Task: estimate the SCAN+rVV10 result for KCd2Hg2As3 [R-3m].
Answer: DOS near E$_F$ (about ±0.2 eV) 0.051 states/eV per atom

Task: estimate the DFT (r2SCAN) result for CsOsBr$_6$ (cesium osmium bromide) [R$\bar{3}$m].
Answer: orientationally averaged effective hole mass (harmonic average) 2.140 m_e and maximum local spin moment 2.094 μ_B

Task: estimate the DFT (LDA) result for CsNa$_2$TaSe$_3$O [Cm] (at 1 GPa).
Answer: effective mass of electrons 1.37 m_e

Q: What does DFT-PBEsol give for PbCd$_3$SeTe$_3$ [Pmm2]?
A: The enthalpy of formation is -0.33 eV per atom.

Task: estimate the hybrid DFT (HSE06) result for ScTi$_2$B$_6$ (scandium titanium boride) [P6/mmm] (remark: without LO-TO splitting).
Answer: highest-frequency Γ mode without LO–TO splitting 915 1/cm

Task: estimate the TM result for intermetallic Re$_5$Ga [Cmmm] (remark: doubtful: it includes the strain energy of another functional's geometry).
Answer: enthalpy of formation 0.15 eV per atom

Task: estimate the hybrid DFT (HSE06) result for intermetallic Pd$_3$Cu$_7$ [C2/m].
Answer: volume 13.0 Å³/atom

Q: What does DFT (r2SCAN) give for Cr$_2$MoS$_2$Se$_4$ [P3m1] (remark: doubtful: it includes the strain energy of another functional's geometry)?
A: The enthalpy of formation is -0.60 eV per atom.

Q: What does RS-DDH give for C26H16Te2 [P2/c]?
A: The calculated energy band gap is 3.66 eV.

Q: What does DFT (r2SCAN) give for nickel monosilicide [Pmmn]?
A: The longest Si–X distance (X = first-shell neighbor) is 2.373 Å.

Task: estimate the PET-MAD-S 1.6 (machine-learned potential) result for Cd3MgS3Se [P4/mmm].
Answer: wavenumber of the lowest-lying optical phonon at the Brillouin zone centre (negative if imaginary) 54.33 1/cm

Q: What does DFT (r2SCAN) give for MgInCoCl$_6$ (magnesium indium cobalt chloride) [P312]?
A: The calculated energy band gap is 0.70 eV.

Q: What does DFT (r2SCAN) give for Ta2Ag9Ni [P4/mmm] (on the lattice of Ta2Pt9Ni) (remark: doubtful)?
A: The net magnetic moment μ is 0.32 Bohr magnetons per atom.

Q: What does DFT (LDA) give for C7H3AtN4 [P21] (at 1.5 GPa)?
A: The calculated energy band gap is 2.03 eV.

Q: What does DFT (r2SCAN) give for Mg$_4$CdHgCu$_2$Se$_8$ [Pm]?
A: The enthalpy of formation is -0.84 eV per atom.

Task: estimate the DFT-PBEsol result for ferrous sulfide [P$\bar{6}$m2] (at 3 GPa) (remark: not the ground state; doubtful).
Answer: magneto-crystalline anisotropy energy per atom (positive values indicate an easy axis) 0.298 meV per atom and MCA energy density (+ easy axis, − easy plane) 3.864 MJ/m³
In experiments on FeS (NiAs type, P63/mmc) at ambient pressure, the magnetic anisotropy constant is 0.01 MJ/m³.